Simulation summary

Within DFT (PBEsol), orthorhombic ScZrP in Pnma, No. 62 is found to have a mass density of 5.24 g/cm³ and a DOS at the Fermi level of 0.76 per eV per atom.

ScNiAs in F-43m was studied in DFT (PBEsol), where its mass density equals 6.22 g/cm³.